Compound & Space group & System & experimental value & Functional & Remark & Result \\
\hline
Ba$_2$SrTi$_3$O$_9$ & P4mm & +0.5% (100) biaxial strain & - & DFT (PBE) & - & computed band gap 1.79 eV \\
W$_2$S$_3$Se & P$\bar{3}$m1 & ordering with P$\bar{3}$m1 symmetry, 20% of pairs unlike & - & PBE+D3(BJ) & - & formation energy -0.84 eV/atom \\
SnSi3Ge4 & Amm2 & +2.4% biaxial strain in the (001) plane, other dimensions held & - & hybrid DFT (HSE06) & - & computed band gap 0.53 eV \\
Nb$_2$O$_5$ & Pbam & - & Nb2O5 (phase not stated): density = 4.47 g/cm³ (theoretical (fully dense)) & DFT (r2SCAN) & - & density 3.667 g/cm³; mean distance to the nearest neighbour 1.847 Å; lattice constant a 5.490 Å; lattice constant b 12.37 Å; lattice constant c 3.546 Å; shortest distance from Nb to another atom 1.793 Å \\
Ca2PbSnO6 & I4/m & on the lattice of Ca2PbTiO6 & - & DFT (PBEsol) & - & mean distance to the nearest neighbour 2.093 Å; mean distance from the Sn site to its 6 nearest neighbours 2.011 Å \\
YSc2N3 & P-3m1 & - & - & DFT (LDA) & - & volume 11.9 Å³/atom \\
SrPbTi$_2$O$_6$ & I4mm & - & - & MACE-MPA-0 (machine-learned potential) & without LO-TO splitting & highest zone-center phonon frequency 794 cm-1 \\
InGaAl₂O₆ (indium gallium aluminum oxide) & R3, rhombohedral & -2% strain applied along the [0001] axis & - & DFT (r2SCAN) & - & mean transverse strain 0.428 % \\